C2NaNiO6 (space group #148) by r2SCAN+U -> site-resolved magnetic moment (Ni) 1.54 μB, site-resolved magnetic moment (O) -0.06 μB